Computed values

Sc<sub>3</sub>MgCu<sub>4</sub> (P4/mmm, #123); r2SCAN meta-GGA; magnetic moment: 0.00 Bohr magnetons per atom
orthorhombic Cu1 Rb2 Ta1 Te4 (Fddd, orthorhombic); TASK; theoretical difference between the minimum direct gap and the fundamental gap with the TASK functional: 0.25 eV